Calculations on TiPdZn (space group P-3m1) with r2SCAN yield a number of 3d electrons per titanium atom in filled states of 3.0, a Ti 3d-band center vs. E<sub>F</sub> (occupied states) of -1.97 eV, a number of 4d electrons per palladium atom in filled states of 9.2, a Pd 4d-band center vs. E<sub>F</sub> (occupied states) of -4.00 eV, a number of 3d electrons per zinc atom in filled states of 10 and a Zn 3d-band center vs. E<sub>F</sub> (occupied states) of -7.32 eV.

Calculations on LiNp<sub>2</sub>F<sub>8</sub> (space group C2/m) with r2SCAN+U yield a number of 6d electrons per neptunium atom in filled states of 1.0, a centre of gravity of the occupied Np 6d states with respect to the top of the valence band of -6.41 eV, a number of 5f electrons per neptunium atom in filled states of 3.8, a centre of gravity of the occupied Np 5f states with respect to the top of the valence band of -1.37 eV, a number of 2p electrons per fluorine atom in filled states of 5.5 and a centre of gravity of the occupied F 2p states with respect to the top of the valence band of -5.51 eV.

Calculations on NiSc2GeO6 (space group R3) with r2SCAN+U yield a number of 4p electrons per germanium atom in filled states of 0.9, a centre of gravity of the occupied Ge 4p states with respect to the top of the valence band of -4.49 eV, a number of 2p electrons per oxygen atom in filled states of 5.0 and a centre of gravity of the occupied O 2p states with respect to the top of the valence band of -2.35 eV.

Calculations on ScZrRuCu (space group P4mm) with r2SCAN yield a number of 3d electrons per copper atom in filled states of 9.7 and a Cu 3d-band center vs. E<sub>F</sub> (occupied states) of -3.38 eV.

Calculations on BaRhPd<sub>2</sub>Ga<sub>4</sub> (space group R-3m) with r2SCAN yield a number of 5p electrons per barium atom in filled states of 5.9, a Ba 5p-band center vs. E<sub>F</sub> (occupied states) of -13.65 eV, a number of 4d electrons per rhodium atom in filled states of 8.4, a Rh 4d-band center vs. E<sub>F</sub> (occupied states) of -2.76 eV, a number of 4d electrons per palladium atom in filled states of 9.3 and a Pd 4d-band center vs. E<sub>F</sub> (occupied states) of -3.58 eV.

Calculations on C16H13N3O (space group Pc) with r2SCAN+rVV10 yield a number of 2p electrons per carbon atom in filled states of 2.8, a centre of gravity of the occupied C 2p states with respect to the top of the valence band of -4.96 eV, a number of 1s electrons per hydrogen atom in filled states of 0.7, a centre of gravity of the occupied H 1s states with respect to the top of the valence band of -6.16 eV, a number of 2p electrons per oxygen atom in filled states of 4.7 and a centre of gravity of the occupied O 2p states with respect to the top of the valence band of -3.45 eV.

With r2SCAN+rVV10, we obtain for C7H7NS4W (space group P-1) a number of 2p electrons per nitrogen atom in filled states of 3.6, a centre of gravity of the occupied N 2p states with respect to the top of the valence band of -5.50 eV, a number of 1s electrons per hydrogen atom in filled states of 0.7, a centre of gravity of the occupied H 1s states with respect to the top of the valence band of -6.04 eV, a number of 5d electrons per tungsten atom in filled states of 4.5 and a centre of gravity of the occupied W 5d states with respect to the top of the valence band of -3.03 eV.

Calculations on YAu<sub>5</sub> (space group P-62m) with r2SCAN yield a number of 4d electrons per yttrium atom in filled states of 2.3, an Y 4d-band center vs. E<sub>F</sub> (occupied states) of -3.45 eV, a number of 5d electrons per gold atom in filled states of 9.7 and an Au 5d-band center vs. E<sub>F</sub> (occupied states) of -4.59 eV.

With r2SCAN, we obtain for LaCo<sub>2</sub>Zn<sub>9</sub> (space group I4<sub>1</sub>/amd) a number of 3d electrons per zinc atom in filled states of 10 and a Zn 3d-band center vs. E<sub>F</sub> (occupied states) of -7.47 eV.

Calculations on Li2Mn2Si4O11 (space group P-1) with r2SCAN+U yield a number of 3d electrons per manganese atom in filled states of 5.2, a centre of gravity of the occupied Mn 3d states with respect to the top of the valence band of -2.26 eV, a number of 3p electrons per silicon atom in filled states of 0.9, a centre of gravity of the occupied Si 3p states with respect to the top of the valence band of -6.20 eV, a number of 2p electrons per oxygen atom in filled states of 5.2 and a centre of gravity of the occupied O 2p states with respect to the top of the valence band of -4.41 eV.

With r2SCAN, we obtain for Nb<sub>6</sub>RhSb (space group Pm-3) a number of 4d electrons per niobium atom in filled states of 4.3, a Nb 4d-band center vs. E<sub>F</sub> (occupied states) of -2.18 eV, a number of 4d electrons per rhodium atom in filled states of 8.1, a Rh 4d-band center vs. E<sub>F</sub> (occupied states) of -3.10 eV, a number of 5s electrons per antimony atom in filled states of 1.3 and a Sb 5s-band center vs. E<sub>F</sub> (occupied states) of -11.03 eV.

Calculations on TlRu(SO<sub>4</sub>)<sub>2</sub> (space group R-3) with r2SCAN yield a number of 6s electrons per thallium atom in filled states of 2.0, a centre of gravity of the occupied Tl 6s states with respect to the top of the valence band of -3.47 eV, a number of 6p electrons per thallium atom in filled states of 0.4, a centre of gravity of the occupied Tl 6p states with respect to the top of the valence band of -5.12 eV, a number of 4d electrons per ruthenium atom in filled states of 6.2 and a centre of gravity of the occupied Ru 4d states with respect to the top of the valence band of -2.08 eV.

Calculations on BiVS<sub>2</sub> (space group P-1) with r2SCAN yield a number of 6s electrons per bismuth atom in filled states of 1.9, a Bi 6s-band center vs. E<sub>F</sub> (occupied states) of -10.92 eV, a number of 6p electrons per bismuth atom in filled states of 2.7, a number of 3d electrons per vanadium atom in filled states of 3.7, a V 3d-band center vs. E<sub>F</sub> (occupied states) of -2.18 eV and a number of 3p electrons per sulfur atom in filled states of 4.7.

With r2SCAN+U, we obtain for AgPuCl<sub>6</sub> (space group R-3) a number of 4d electrons per silver atom in filled states of 9.8, a centre of gravity of the occupied Ag 4d states with respect to the top of the valence band of -1.99 eV, a number of 6d electrons per plutonium atom in filled states of 2.4, a number of 5f electrons per plutonium atom in filled states of 4.8, a centre of gravity of the occupied Pu 5f states with respect to the top of the valence band of -2.13 eV and a number of 3p electrons per chlorine atom in filled states of 5.3.

With r2SCAN, we obtain for BaYPd<sub>2</sub>Al<sub>4</sub> (space group Amm2) a number of 3p electrons per aluminum atom in filled states of 2.4 and an Al 3p-band center vs. E<sub>F</sub> (occupied states) of -2.71 eV.

Calculations on K<sub>2</sub>Cr<sub>4</sub>O<sub>13</sub> (space group Pc) with r2SCAN yield a number of 3p electrons per potassium atom in filled states of 6.0, a centre of gravity of the occupied K 3p states with respect to the top of the valence band of -10.50 eV, a number of 3d electrons per chromium atom in filled states of 3.9, a centre of gravity of the occupied Cr 3d states with respect to the top of the valence band of -3.66 eV, a number of 2p electrons per oxygen atom in filled states of 4.6 and a centre of gravity of the occupied O 2p states with respect to the top of the valence band of -2.20 eV.

With r2SCAN, we obtain for Y<sub>2</sub>Pt<sub>3</sub>AuGe<sub>4</sub> (space group P-4m2) a number of 4s electrons per germanium atom in filled states of 1.4, a Ge 4s-band center vs. E<sub>F</sub> (occupied states) of -9.49 eV, a number of 4p electrons per germanium atom in filled states of 2.9 and a Ge 4p-band center vs. E<sub>F</sub> (occupied states) of -4.10 eV.

Calculations on Na<sub>3</sub>SbSe<sub>3</sub> (space group P2<sub>1</sub>3) with r2SCAN+rVV10 yield a number of 5s electrons per antimony atom in filled states of 1.8, a centre of gravity of the occupied Sb 5s states with respect to the top of the valence band of -8.22 eV, a number of 5p electrons per antimony atom in filled states of 2.7, a number of 4p electrons per selenium atom in filled states of 4.9 and a centre of gravity of the occupied Se 4p states with respect to the top of the valence band of -1.47 eV.

With r2SCAN+rVV10, we obtain for SbAs<sub>2</sub> (space group C2/m) a number of 4p electrons per arsenic atom in filled states of 3.2 and an As 4p-band center vs. E<sub>F</sub> (occupied states) of -4.04 eV.

Calculations on Li<sub>2</sub>GaVO<sub>4</sub> (space group P-1) with r2SCAN+U yield a number of 4s electrons per gallium atom in filled states of 0.5, a centre of gravity of the occupied Ga 4s states with respect to the top of the valence band of -7.24 eV, a number of 4p electrons per gallium atom in filled states of 0.7, a centre of gravity of the occupied Ga 4p states with respect to the top of the valence band of -5.44 eV, a number of 3d electrons per vanadium atom in filled states of 3.1 and a centre of gravity of the occupied V 3d states with respect to the top of the valence band of -2.25 eV.

Calculations on TaRh5Al4 (space group P4/mmm) with r2SCAN yield a number of 5d electrons per tantalum atom in filled states of 3.8, a Ta 5d-band center vs. E<sub>F</sub> (occupied states) of -2.57 eV, a number of 4d electrons per rhodium atom in filled states of 8.4, a Rh 4d-band center vs. E<sub>F</sub> (occupied states) of -3.37 eV, a number of 3p electrons per aluminum atom in filled states of 2.1 and an Al 3p-band center vs. E<sub>F</sub> (occupied states) of -4.62 eV.

With r2SCAN, we obtain for Sr3AuSi2 (space group Pnma) a number of 5d electrons per gold atom in filled states of 9.7, an Au 5d-band center vs. E<sub>F</sub> (occupied states) of -4.85 eV, a number of 3p electrons per silicon atom in filled states of 3.9 and a Si 3p-band center vs. E<sub>F</sub> (occupied states) of -1.25 eV.

Calculations on HfCoP (space group P2<sub>1</sub>/m) with r2SCAN yield a number of 5d electrons per hafnium atom in filled states of 3.3, a Hf 5d-band center vs. E<sub>F</sub> (occupied states) of -3.63 eV, a number of 3d electrons per cobalt atom in filled states of 8.0, a Co 3d-band center vs. E<sub>F</sub> (occupied states) of -2.09 eV, a number of 3p electrons per phosphorus atom in filled states of 3.7 and a P 3p-band center vs. E<sub>F</sub> (occupied states) of -5.43 eV.

Calculations on Gd<sub>2</sub>RuPt (space group P4/mmm) with r2SCAN yield a number of 5d electrons per gadolinium atom in filled states of 2.1, a Gd 5d-band center vs. E<sub>F</sub> (occupied states) of -2.52 eV, a number of 4f electrons per gadolinium atom in filled states of 7.1, a Gd 4f-band center vs. E<sub>F</sub> (occupied states) of -4.84 eV, a number of 4d electrons per ruthenium atom in filled states of 7.4 and a Ru 4d-band center vs. E<sub>F</sub> (occupied states) of -1.73 eV.